DFT results

At the PBEsol level, Zn3Cd3S2Se4 in P3m1 (+1.6% [1-100] uniaxial strain) shows an E_strain of 1.079 meV per atom and an applied uniaxial stress (σ > 0 for tension) of 0.908 GPa. At the mBEEF level, cadmium oxide (CdO) in P3_221 (at the lattice parameters of HgO) shows a DOS within ~0.4 eV of EF of 0.168 states/eV per atom. At the PET-OMat-S (machine-learned potential) level, Al2CuCo in Fm-3m shows a bulk modulus K of 145 GPa. According to WC, AlAgGeSeS3 in P1 has an enthalpy of formation of -0.56 eV/atom. According to r2SCAN, In6N3PAs2 in P31m (at 4 GPa) has an average volume per atom of 20.2 Å³ per atom. According to r²SCAN+SOC, BiZn4Ba2P3 in C222 (remark: doubtful: it includes the strain energy of another functional's geometry) has an enthalpy of formation of -0.48 eV/atom. According to MACE-MPA-0 (machine-learned potential), HgZn3Ti4 in I4/mmm has an average volume per atom of 16.4 Å³ per atom. According to MEAM (force field), Ni2FeMn3 in P4/mmm (remark: doubtful: it relaxed to a cell whose proportions differ from the given one's by over 8%) has an elastic tensor component C11 of 118.4 GPa, an elastic tensor component C12 of 194.8 GPa, an elastic tensor component C13 of 141.3 GPa, an elastic tensor component C33 of 193.5 GPa and an elastic tensor component C44 of 94.89 GPa. According to HSE06, Ir6TiHfSc4 in C2/m (ε_biax = -1% in the (100) plane) has a DOS within ~0.4 eV of EF of 0.281 states/eV per atom, an E_strain of 4.106 meV per atom and an average in-plane stress (tensile positive) of -4.022 GPa. According to PBEsol, tetragonal germanium dioxide (+2% strain along the [001] axis, no transverse cell relaxation) has an E_strain of 5.875 meV per atom and an applied uniaxial stress (σ > 0 for tension) of 9.886 GPa. At the optB88-vdW level, IrLa2Ca2 in P4/mmm shows a DOS within ~0.2 eV of EF of 0.842 states/eV per atom. According to PET-MAD-S 1.6 (machine-learned potential), GaAgZn2Sr in I4mm has a bulk modulus K of 57 GPa. When InPd2Zr (Fm-3m) is measured, the band gap is 0 eV (Heusler, a metal, no gap). At the LDA level, L21 InPd2Zr shows a theoretical energy band gap of 0.00 eV. According to PBEsol, BaSr3Au4Sn2 in C2 has a theoretical energy band gap of 0.00 eV. According to LDA, SnPb3Te4 in C2/m has a Debye temperature derived from elastic moduli of 206.4 K. At the PBEsol level, Sn2Nb3Hf in Amm2 shows an average volume per atom of 19.2 Å³ per atom.